Computed values

low-density a-InGaZnO4 model with ρ = 5.53 g·cm⁻³, O atom (bonded to 1 In, 1 Ga and 2 Zn; 3.76 Å from the defect) at an O vacancy (charge 0; the missing O was bonded to 1 Ga and 2 Zn; nearest metals Ga at 1.4 Å, Zn at 1.8 Å, Ga at 2.9 Å, Zn at 3.1 Å and Ga at 3.8 Å); HSE06 on r2SCAN geometries (remark: such values missed their lab check; a learned potential made the glass); C_Q(¹⁷O) 2.45 MHz